Formula, Case, Functional, Remark, Result
"Ru (0001), bare", "reaction Hf(MeCp)2Me2 → C14H19Hf* + H* (by C-H scission; Hf(MeCp)2Me2 = dimethylbis(methylcyclopentadienyl)hafnium) at a full inhibitor layer of aniline (bound by aniline → C6H6N* + ½ H2; 1.9 per nm²), 1.57 nm² of surface per supercell", r2SCAN+rVV10, -, "Bader atomic charge of the Ru atom taking part in the reaction, at the transition state 0.07 e; Bader atomic charge of the C atom taking part in the reaction, at the transition state -0.27 e; Bader atomic charge of the H atom taking part in the reaction, at the transition state 0.00 e"
"disordered RuO2 layer on Ru(0001), with 3.8 OH per nm² (a model of ruthenium's native oxide)", "reaction Ru(EtCp)2 → C14H17Ru* + H* (by C-H scission, and then H2O leaves to the gas; Ru(EtCp)2 = bis(ethylcyclopentadienyl)ruthenium) at a full inhibitor layer of pyridine (bound by pyridine → pyridine*; 1.9 per nm²), 1.57 nm² cell", r2SCAN+rVV10, one patch of a glass that a learned potential made; the reference layer relaxed to a lower form, "Bader atomic charge of the Ru atom taking part in the reaction, at the transition state 1.38 e; Bader atomic charge of the O atom taking part in the reaction, at the transition state -1.09 e; Bader atomic charge of the C atom taking part in the reaction, at the transition state -0.39 e; Bader atomic charge of the H atom taking part in the reaction, at the transition state 0.40 e"
"amorphous HfO2 with 6.7 OH per nm², carrying the product of O-H* + RuCpEt(CO)2 → O-RuEt(CO)2* + CpH", "reaction RuEt(CO)2* + H2 → RuH(CO)2* + C2H6, 1.19 nm² of surface per supercell", r2SCAN+rVV10, one patch of a glass that a learned potential made; the precursor's own reaction is doubtful, "Bader atomic charge of the Ru atom taking part in the reaction, at the transition state 1.08 e; Bader atomic charge of the C atom taking part in the reaction, at the transition state -0.19 e"